First-principles data

- ordered Hf0.75Zr0.25N [P-1, No. 2], ordered, space group C2/m, 42% unlike pairs: PBEsol volume 11.4 Å³/atom
- Ba2TiSnO6 [P4/mmm]: r2SCAN volume 13.5 Å³/atom
- LaSi2TaO8 [I-4m2, No. 119]: PBE volume 12.2 Å³/atom
- AgCu2AuSn2 [I4mm]: PBEsol volume 17.8 Å³/atom